{"formula": "Cd4SnTe5", "sg": "Immm, No. 71", "case": "lattice parameters set to Pb4SnTe5 values", "xc": "rVV10", "calculated band gap [eV]": 0.00}
{"formula": "K2Li3I5", "sg": "C2/m, No. 12", "xc": "r2SCAN+D3(BJ)", "formation energy [eV/atom]": -1.70}
{"formula": "Mo2W3C5", "sg": "Amm2, No. 38", "case": "lattice parameters set to Ta2W3C5 values", "xc": "PBEsol", "calculated band gap [eV]": 0.00}
{"formula": "GeSe2O6", "sg": "P21/c", "case": "+1% biaxial strain in the (100) plane, other dimensions held", "xc": "r2SCAN", "static dielectric constant": 7.4}
{"formula": "Co2TiSi2", "sg": "I4/mmm, No. 139", "xc": "HSE06", "formation energy [eV/atom]": -0.46}
{"formula": "Ti2N2O", "sg": "I4/mmm", "xc": "TM", "volume [Å³/atom]": 14.3}
{"formula": "Ti5AlMo3Ni3", "sg": "Cmm2, No. 35", "xc": "MACE-MPA-0 (machine-learned potential)", "formation energy [eV/atom]": -0.30}
{"formula": "CaAuAg", "sg": "Imma, No. 74", "xc": "PBEsol", "bulk modulus [GPa]": 80}
{"formula": "CaPdAg", "sg": "Imma, No. 74", "xc": "PET-OMat-S (machine-learned potential)", "remark": "without LO-TO splitting", "highest zone-center phonon [cm-1]": 216}
{"formula": "BaPt2Cd", "sg": "R-3m, No. 166", "xc": "PET-OMat-S (machine-learned potential)", "elastic constant C44 [GPa]": 10.89, "Poisson's ratio (Hill average)": 0.307, "longitudinal speed of sound in a polycrystal [km/s]": 2.918, "transverse speed of sound in a polycrystal [km/s]": 1.541, "elastic Debye temperature [K]": 171.4}
{"formula": "InGaPAs", "sg": "R3m, No. 160", "case": "-3% (0001) biaxial strain", "xc": "r2SCAN", "remark": "without LO-TO splitting", "highest zone-center phonon [cm-1]": 370}
{"formula": "Ti3Cu4", "sg": "I4/mmm, No. 139", "xc": "GAM", "magnetic moment [μB/atom]": 0.06}